KAgZnS₂ in Cmme was studied in r2SCAN+rVV10, where its field gradient Vzz (Zn) equals 1.78 ×10²¹ V/m², its field gradient's asymmetry (Zn) equals 0.51, its quadrupole coupling size (Zn) equals 5.24 MHz, its highest NQR line (Zn) equals 1.50 MHz, its field gradient Vzz (S) equals 2.81 ×10²¹ V/m² and its field gradient's asymmetry (S) equals 0.56.
Within r2SCAN meta-GGA, GdO2 in C2/m is found to have a field gradient Vzz (Gd) of 4.76 ×10²¹ V/m², a field gradient's asymmetry (Gd) of 0.48, a quadrupole coupling size (Gd) of 146 MHz and a highest NQR line (Gd) of 75.9 MHz.
Within r2SCAN meta-GGA, CuAgZn2 in P4/mmm is found to have a field gradient Vzz (Cu) of 1.40 ×10²¹ V/m², a field gradient's asymmetry (Cu) of 0.00, a quadrupole coupling size (Cu) of 7.42 MHz, a highest NQR line (Cu) of 3.71 MHz, a field gradient Vzz (Ag) of 3.33 ×10²¹ V/m² and a field gradient's asymmetry (Ag) of 0.00.
Within r2SCAN+rVV10, NH4Sn(SO4)F in P21/c is found to have a field gradient Vzz (S) of -2.23 ×10²¹ V/m², a field gradient's asymmetry (S) of 0.44, a quadrupole coupling size (S) of 3.75 MHz, a highest NQR line (S) of 1.93 MHz, a field gradient Vzz (F) of 8.16 ×10²¹ V/m² and a field gradient's asymmetry (F) of 0.36.
La2CoRhSi4 in Amm2 was studied in r2SCAN meta-GGA, where its field gradient Vzz (Co) equals -2.16 ×10²¹ V/m², its field gradient's asymmetry (Co) equals 0.20, its quadrupole coupling size (Co) equals 21.9 MHz, its highest NQR line (Co) equals 4.68 MHz, its field gradient Vzz (Rh) equals -3.07 ×10²¹ V/m² and its field gradient's asymmetry (Rh) equals 0.07.
Within r2SCAN meta-GGA, Mn₂Co in Cmcm is found to have a field gradient Vzz (Co) of -1.32 ×10²¹ V/m², a field gradient's asymmetry (Co) of 0.96, a quadrupole coupling size (Co) of 13.4 MHz and a highest NQR line (Co) of 2.59 MHz.
BaSn2Sb2 in R-3m was studied in r2SCAN+rVV10, where its field gradient Vzz (Sb) equals -10.9 ×10²¹ V/m², its field gradient's asymmetry (Sb) equals 0.00, its quadrupole coupling size (Sb) equals 142 MHz and its highest NQR line (Sb) equals 42.7 MHz.
Within r2SCAN+rVV10, Ca₃AlAs₃ in Cmce is found to have a field gradient Vzz (Al) of -0.87 ×10²¹ V/m², a field gradient's asymmetry (Al) of 0.47, a quadrupole coupling size (Al) of 3.10 MHz and a highest NQR line (Al) of 0.893 MHz.
CsLiThBr6 in P-31c was studied in r2SCAN+rVV10, where its field gradient Vzz (Cs) equals -4.61 ×10²¹ V/m², its field gradient's asymmetry (Cs) equals 0.00, its quadrupole coupling size (Cs) equals 0.382 MHz, its highest NQR line (Cs) equals 0.082 MHz, its field gradient Vzz (Li) equals -0.012 ×10²¹ V/m² and its field gradient's asymmetry (Li) equals 0.00.
Within r2SCAN+U, Ni3Cr2V(PO4)6 in R3 is found to have a field gradient Vzz (V) of 0.83 ×10²¹ V/m², a field gradient's asymmetry (V) of 0.00, a quadrupole coupling size (V) of 1.04 MHz and a highest NQR line (V) of 0.222 MHz.
Sr3Zn3Si2 in Cmcm was studied in r2SCAN meta-GGA, where its field gradient Vzz (Si) equals 2.41 ×10²¹ V/m² and its field gradient's asymmetry (Si) equals 0.02.
LiAg₅Br₆ in P3m1 was studied in r2SCAN+rVV10, where its field gradient Vzz (Li) equals 0.056 ×10²¹ V/m², its field gradient's asymmetry (Li) equals 0.00, its quadrupole coupling size (Li) equals 0.054 MHz and its highest NQR line (Li) equals 0.027 MHz.